{"compound": "amorphous SiO₂ after drying, with exposed, strained Si and a free OH coverage of 1.4 per nm²", "system": "SnCl4 adsorbed, 1.45 nm² periodic slab model", "method": "transition-state theory on optB88-vdW//r2SCAN+rVV10", "remark": "not checked against measurements; one patch of a glass that a learned potential made; the slab has a lower form", "Arrhenius parameter E_a of molecular desorption at 250 °C [eV]": 0.83, "common logarithm of k_des in s⁻¹ for the molecularly adsorbed species leaving intact at 150 °C": 7.0, "common logarithm of k_des in s⁻¹ for the molecularly adsorbed species leaving intact at 250 °C": 9.0, "common logarithm of k_des in s⁻¹ for the molecularly adsorbed species leaving intact at 350 °C": 10.2, "common logarithm of k_des in s⁻¹ for the molecularly adsorbed species leaving intact at 450 °C": 11.1}